DFT results

* cubic Mn4RhAu3Sb4 in P-43m, cubic: LAK (remark: doubtful) spin polarisation in the vicinity of the Fermi level 58.77 %
* tetragonal Zr3Co2Zn in P4/mmm, tetragonal, neutral Zn vacancy defect, 24-atom cell: HISS spin polarisation in the vicinity of the Fermi level 41.97 %, maximum spin magnetic moment on a single atom 1.817 Bohr magnetons
* tetragonal K2CoSnO4 in I-4, tetragonal: PBEsol spin polarisation in the vicinity of the Fermi level -90.38 %, maximum spin magnetic moment on a single atom 2.454 Bohr magnetons
* tetragonal CoPd8 in I4/mmm, tetragonal, neutral B interstitial, 27-atom cell: r²SCAN (remark: doubtful) spin polarisation in the vicinity of the Fermi level -26.95 %, net μ_spin per cell 11.66 Bohr magnetons
* tetragonal MgHoSn in I4/mmm, tetragonal, (100) face, 4.4 Å film: PBEsol spin polarisation in the vicinity of the Fermi level -75.62 %, maximum spin magnetic moment on a single atom 3.422 Bohr magnetons
* tetragonal MnPdP in P4/nmm, tetragonal, (100) face, 3.6 Å film: r²SCAN spin polarisation in the vicinity of the Fermi level 28.45 %, maximum spin magnetic moment on a single atom 3.957 Bohr magnetons
* tetragonal PtNiCu2 in I-4m2, tetragonal, Co incorporated on the Cu sublattice (site 1 of 2), 10% Co: PBEsol spin polarisation in the vicinity of the Fermi level -30.58 %, net μ_spin per cell 4.501 Bohr magnetons, maximum spin magnetic moment on a single atom 1.790 Bohr magnetons
* epsilon-TiO, Fe incorporated on the Ti sublattice (6-fold site), 1 in 18: PBEsol spin polarisation in the vicinity of the Fermi level 0.99 %, net μ_spin per cell 4.546 Bohr magnetons, maximum spin magnetic moment on a single atom 3.199 Bohr magnetons
* rhombohedral MnSe in R-3m, rhombohedral: MS1 (remark: not the ground state) spin polarisation in the vicinity of the Fermi level 14.49 %, maximum spin magnetic moment on a single atom 4.265 Bohr magnetons
* Rb2NiF5 in P4/mmm: PBEsol (remark: doubtful: the k-mesh, or the interpolation on it, may be too coarse) spin polarisation in the vicinity of the Fermi level 8.02 %, maximum spin magnetic moment on a single atom 0.073 Bohr magnetons
* tetragonal BaFe2Si2 in I4/mmm, tetragonal, (101) face, 3.8 Å film: HSE06 (remark: doubtful) spin polarisation in the vicinity of the Fermi level 54.82 %
* Zr4CoAg in P4/mmm, (110) surface, 6.8 Å film: HSE12s (remark: doubtful: the cells may be in different spin or electronic states, so their differences needn't come from the stated change) spin polarisation in the vicinity of the Fermi level 39.93 %
* tetragonal MnAu12Cu3 in P4/mmm, tetragonal, neutral antisite Cu on the Au sublattice (site 1 of 5), 32-atom cell: PBEsol spin polarisation in the vicinity of the Fermi level -11.39 %, net μ_spin per cell 8.963 Bohr magnetons, maximum spin magnetic moment on a single atom 4.132 Bohr magnetons
* tetragonal TmFe2Si2 in I4/mmm, tetragonal, (100) face, 3.9 Å film: PBEsol spin polarisation in the vicinity of the Fermi level -72.13 %, maximum spin magnetic moment on a single atom 1.671 Bohr magnetons
* PtNi4Cu4 in I4/mmm, (100) surface, 3.8 Å film: PBEsol (remark: doubtful) spin polarisation in the vicinity of the Fermi level -53.47 %
* tetragonal Gd2Pd2In in P4/mbm, tetragonal, (100) face, 3.8 Å film: HSE06 spin polarisation in the vicinity of the Fermi level 6.54 %, maximum spin magnetic moment on a single atom 7.123 Bohr magnetons
* MnCu2Al Heusler alloy in Fm-3m, (110) surface, 8.3 Å film: HSE06 (remark: doubtful) spin polarisation in the vicinity of the Fermi level -15.69 %
* Fe3CoP4 in Pm: PBEsol (remark: doubtful: the average over energy may be far from the value at the Fermi level itself, and can even change the other way) spin polarisation in the vicinity of the Fermi level -21.32 %
* cubic CrIrAl2 in Fm-3m, cubic, (110) face, 6.4 Å film: HSE06 (remark: doubtful) spin polarisation in the vicinity of the Fermi level -13.05 %
* MnFe2PdNi2 in P4/mmm, (110) surface, 3.7 Å film: r2SCAN+rVV10 (remark: doubtful) spin polarisation in the vicinity of the Fermi level -66.53 %
* L12 Ni3In, Sb incorporated on the In sublattice, 1 in 8: LDA (remark: doubtful: the average over energy may be far from the value at the Fermi level itself, and can even change the other way) spin polarisation in the vicinity of the Fermi level -18.57 %
* CaLa2CrO6 in R-3, Cl substituting for O, 1 in 18: rMS-RPBEl spin polarisation in the vicinity of the Fermi level 100 %, net μ_spin per cell 7.001 Bohr magnetons, maximum spin magnetic moment on a single atom 2.442 Bohr magnetons
* hexagonal Pt2Ni3Cu5 in P-6m2, hexagonal, Au incorporated on the Ni sublattice (site 2 of 2), 16.7% Au: vdW-DF2 (remark: doubtful: the cells may be in different spin or electronic states, so their differences needn't come from the stated change) spin polarisation in the vicinity of the Fermi level -7.80 %, net μ_spin per cell 0.531 Bohr magnetons
* orthorhombic Sr3Ti2RuO9 in Cmmm, orthorhombic, Nb incorporated on the Ti sublattice, 1 in 4: LDA (remark: doubtful) spin polarisation in the vicinity of the Fermi level -5.76 %
* perovskite LaTiO3 in Pnma, orthorhombic, Mn incorporated on the Ti sublattice, 1 in 8: r²SCAN spin polarisation in the vicinity of the Fermi level -28.24 %, net μ_spin per cell 2.983 Bohr magnetons, maximum spin magnetic moment on a single atom 4.216 Bohr magnetons
* Pt3AgCu8, (001)-cut slab, about 13 Å thick ({111} on the underlying cubic axes), with Co for the outermost Cu: HISS (remark: doubtful) spin polarisation in the vicinity of the Fermi level 2.56 %
* hexagonal MnAu3 in P63/mmc, hexagonal, (0001) face, 4.7 Å film: HSE06 (remark: not the ground state; doubtful) spin polarisation in the vicinity of the Fermi level -2.92 %
* hexagonal Rh3Co in P63/mmc, hexagonal, Pt incorporated on the Rh sublattice, 1 in 18: PBEsol spin polarisation in the vicinity of the Fermi level 2.17 %
* orthorhombic FePd3Cu in Cmcm, orthorhombic, (100) face, 3.9 Å film: HISS (remark: doubtful) spin polarisation in the vicinity of the Fermi level 0.87 %
* orthorhombic La3IrO7 in Cmcm, orthorhombic: PBEsol (remark: doubtful) spin polarisation in the vicinity of the Fermi level -36.94 %
* trigonal Hf3Ti2VN6 in P3m1, trigonal, neutral N vacancy defect (site 4 of 6), 48-atom cell: HSE06 spin polarisation in the vicinity of the Fermi level 5.18 %, maximum spin magnetic moment on a single atom 1.755 Bohr magnetons
* orthorhombic InNiO3 in Pnma, orthorhombic: PBEsol spin polarisation in the vicinity of the Fermi level 6.19 %, maximum spin magnetic moment on a single atom 0.531 Bohr magnetons